At the r2SCAN meta-GGA level, Li3Ce3HfS8 (space group R-3m) shows a mean Bader basin volume (Li) of 4.0 Å³, a mean Bader basin volume (Ce) of 20.3 Å³, a mean Bader basin volume (Hf) of 12.3 Å³ and a mean Bader basin volume (S) of 32.3 Å³. At the r2SCAN meta-GGA level, Al1 Mn2 Pt1 (space group #119) shows a volume of 14.3 Å³/atom. At the r2SCAN meta-GGA level, H2 Po1 Th1 (space group #59) shows a mean electron effective mass of 0.58 m_e. At the r2SCAN+rVV10 level, I3 K2 Na1 (space group #71) shows a nearest neighbours (Na–I) of 3.25 Å and a nearest neighbours (K–I) of 3.44 Å. According to HSE06 hybrid DFT, Nb3 O24 Sc11 (space group #1) has a computed band gap of 4.80 eV. According to r2SCAN meta-GGA, the 151Eu nuclear gamma resonance (NGR) spectrum of Ag2 Al3 Eu1 (space group #191) has an isomer shift against EuF3 (Eu) of -9.2 mm/s, a quadrupole coupling (Eu) of 8.72 mm/s, a field gradient Vzz (Eu) of 6.94 ×10²¹ V/m² and a field gradient's asymmetry (Eu) of 0.00. According to r2SCAN+U, Fe1 Mg7 O16 Si4 (space group #2) has a mean electron effective mass of 17.00 m_e. At the r2SCAN+rVV10 level, Ca1 Co1 Sr1 (space group #12) shows a computed band gap of 0.00 eV. At the r2SCAN meta-GGA level, Al9 Mg1 Pd3 (space group #12) shows a nearest neighbours (Pd–Al) of 2.58 Å and a nearest neighbours (Mg–Al) of 3.09 Å. According to r2SCAN meta-GGA, Be1 P1 Ta2 (space group #11) has a volume of 13.4 Å³/atom. According to r2SCAN meta-GGA, Ga1 Pt2 Sc1 (space group #63) has an elastic constant (C44) of 51.6 GPa, an elastic constant (C55) of 53.6 GPa and an elastic constant (C66) of 79.1 GPa. According to r2SCAN meta-GGA, alpha-B (space group R-3m) has a mean Bader basin volume (B) of 7.2 Å³. At the r2SCAN meta-GGA level, C2 O1 S3 Y6 (space group #12) shows a mean Bader charge (Y) of 1.82 e, a mean Bader charge (C) of -2.36 e, a mean Bader charge (O) of -1.55 e and a mean Bader charge (S) of -1.54 e. According to r2SCAN+rVV10, Ir1 Se4 Ta1 (space group #31) has an electron mass within layers of 0.66 m_e, an electron density of states mass of 2.3 m_e, an effective density of conduction states at 300 K of 8.7e+19 per cm³, a distance to the next conduction band of 0.00 eV, a hole mass of 2.3 m_e and a hole mass within layers of 2.1 m_e. According to r2SCAN meta-GGA, La4 P1 Sn2 (space group #12) has a mean Bader charge (La) of 1.27 e, a mean Bader charge (Sn) of -1.59 e and a mean Bader charge (P) of -1.90 e. At the r2SCAN meta-GGA level, Ti6CoAl2 (space group P-62m) shows a net magnetic moment of 0.01 μB/atom.